{"formula": "amino-functionalized (001) facet of monoclinic-phase HfO2, carrying 3.8 NH2 bridges and 3.8 OH bridges per nm²", "case": "O atom (in C6O6W; bonded to C, and to 2 Hf of the surface) of reacted W(CO)6 (turned into C6H2NO6W (with NH2 from the slab, on Hf)), surface concentration Γ = 0.95 nm⁻²", "xc": "HSE06 ΔSCF on r²SCAN+rVV10 geometries", "remark": "its lab check passed, but had no case like this; the surface is metastable, as it has a lower form; other products may be lower", "O 1s binding energy (referenced to the vacuum level of the adsorbate-free surface, calibrated to one measured line) [eV]": 536.32, "O 1s BE shift from the substrate signal [eV]": 1.63}
{"formula": "second transition state in the aqueous cleavage of the Si-O bond of Si(OH)3-OB(OH)3⁻ (a cluster model of borosilicate glass) by two HF", "case": "3 further explicit waters, etchant at 1 mol/L, its parts already together, associative path; at this point: H transfer", "xc": "ωB97M-V/SMD//B3LYP-D4", "Si(central)–O(leaving) Wiberg index": 0.58, "IAO partial charge of the central Si [e]": 1.90, "partial charge on the leaving oxygen from intrinsic atomic orbital analysis [e]": -0.91}
{"formula": "the reaction CHNH2* → CNH2* + H* on Al/Ru-terminated RuAl(110)", "xc": "RPBE//rev-vdW-DF2", "remark": "not checked against measurements", "ΔE of reaction with adsorbates at infinite separation [eV]": -0.81}
{"formula": "W(110) (clean surface)", "case": "Si atom (in SiH2; bonded to 2 H, and to 3 W of the surface) of reacted SiH3Cl (split into SiH3 (on W) and Cl (on W)), surface concentration Γ = 0.88 nm⁻²", "xc": "r²SCAN+rVV10", "remark": "other products may be lower", "smallest bonded Si–H distance [Å]": 1.48, "longest Si–H bond length [Å]": 1.68, "d_min(Si_ads–W_surf) [Å]": 2.49, "distance from Si to the farthest surface W atom bonded to it [Å]": 2.56, "vertical distance above the highest heavy atom of the adsorbate-free surface [Å]": 1.9}
{"formula": "gaseous TiCl3I", "case": "name: trichloroiodotitanium", "xc": "G0W0@ωB97X-D3(BJ)//ωB97X-D3(BJ)", "remark": "not checked against measurements", "BE of occupied level 1 (levels counted from the highest, degeneracies grouped) [eV]": 10.4, "BE of occupied level 2 (levels counted from the highest, degeneracies grouped) [eV]": 11.7, "BE of occupied level 3 (levels counted from the highest, degeneracies grouped) [eV]": 11.9, "BE of occupied level 4 (levels counted from the highest, degeneracies grouped) [eV]": 12.5, "BE of occupied level 5 (levels counted from the highest, degeneracies grouped) [eV]": 13.0, "BE of occupied level 6 (levels counted from the highest, degeneracies grouped) [eV]": 13.5}
{"formula": "cubic diamond (carbon)", "case": "O_C–Sn_C center, charge-state-specific ground-state geometry", "xc": "DD-r²SCAN", "lowest eigenvalue of the elastic dipole tensor in charge state -1, with the Fermi level at the VBM (positive for lattice expansion) [eV]": 22.1, "median eigenvalue of Pij for q = -1 and EF = Ev (positive = lattice expansion) [eV]": 63.4, "elastic dipole tensor, max. principal value (q = -1, EF at VBM, > 0 for expansion) [eV]": 85.4}
{"formula": "hydroxylated (101) surface of α-cristobalite SiO2, 4.9 OH nm⁻², all single silanols", "case": "reaction O-Si(OEt)3* → O-SiH(OEt)2* + MeCH=O (β-hydride elimination; following O-H* + Si(OEt)4 → O-Si(OEt)3* + EtOH; the grafted Si is bonded to one O of the surface), 1.63 nm² simulation cell", "xc": "rev-vdW-DF2//r²SCAN+rVV10", "remark": "not checked against measurements", "activation energy Ea [eV]": 3.06, "barrier for the back reaction of the adsorbed products [eV]": 1.30}
{"formula": "amorphous In-Zn mixed oxide with a molar In-to-Zn ratio of 5:1", "case": "O atom (bonded to 3 In and 1 Zn; 3.05 Å from the defect) at an O vacancy (charge 0; the missing O was bonded to 3 In; nearest metals In at 1.6 Å, In at 1.9 Å, In at 2.1 Å, In at 3.6 Å and In at 3.6 Å)", "xc": "r2SCAN", "remark": "such values missed their lab check; a learned potential made the glass", "¹⁷O quadrupole coupling constant (C_Q) [MHz]": 2.04, "electric-field-gradient (EFG) asymmetry η": 0.55}
{"formula": "4H-silicon carbide", "case": "Si_C–V_C center, C_k–C_k site pair, M(q = -1) = 1 μ_B, M(q = -2) = 0 μ_B", "xc": "DD-r²SCAN", "remark": "the same atoms are lower as another defect; it has rearranged away from the named sites", "(−/2−) CTL above the VBM [eV]": 2.94, "(−/2−) CTL below the CBM [eV]": 0.56}
{"formula": "alpha-Al2O3", "sg": "R-3c", "case": "C on Al's site next to Ca on Al's site, charge -3, spin 1/2, about C1 symmetry, nucleus: O with 1 C at 1.46 Å and 3 Al at 1.88 to 2.07 Å, 1.46 Å from the atom with the most spin", "xc": "DD-PBE0 on HSE06 geometries", "isotropic ¹⁷O hyperfine constant A_iso [MHz]": -17.3, "¹⁷O anisotropic HFCC A_aniso (A∥ = A_iso + 2A_aniso) [MHz]": -9.24, "oxygen-17 quadrupole coupling constant (QCC) [MHz]": -6.31, "net unpaired spin inside the atomic Voronoi polyhedron [electrons]": 0.051}
{"formula": "Ge(100)-2×1 covered by OH and H (one each per dimer), same-side OH arrangement along the dimer row", "case": "reaction O-H* + ZnEt2 → O-ZnEt* + C2H6 (first ligand exchange), 1.28 nm² simulation cell", "xc": "HSE06-D3(BJ)//r²SCAN+rVV10", "remark": "r2SCAN+rVV10 missed its lab check on barriers", "forward reaction barrier from the adsorbed state [eV]": 0.78, "transition-state energy relative to the separated reactants [eV]": -0.05, "barrier for the back reaction of the adsorbed products [eV]": 1.54, "maximum uphill energy along the full pathway through desorption, from any state to any later one [eV]": 0.78}
{"formula": "Ba-substituted m-phase Hf0.75Zr0.25O2 (P21/c) with a Ba cation fraction of 6.25% and a compensating O-vacancy fraction of 3.12%", "case": "zero stress, one Hf23Zr7Ba2O62 special quasirandom structure (SQS)", "xc": "r2SCAN", "remark": "not checked against measurements", "⟨ε∞⟩": 4.59}